DFT results

When substitutional Ir on the C site in zinc-blende SiC (q = +1, n_def = 1 × 10²⁰ cm⁻³, no scattering by free carriers) is calculated with HSE06 (partly with r2SCAN force constants) + T-matrix and Boltzmann transport (remark: the same calculation in r2SCAN missed its lab check on dopants that give free carriers; the defect's scattering is probably a little low; from a small supercell, whose images affect the defect strongly), the lattice thermal conductivity at 300 K (free paths limited by boundaries to 20 nm) is 30.0 W/(m K), the lattice thermal conductivity at 300 K (free paths limited by boundaries to 100 nm) is 66.8 W/(m K) and the lattice thermal conductivity at 300 K (free paths limited by boundaries to 1000 nm) is 109 W/(m K).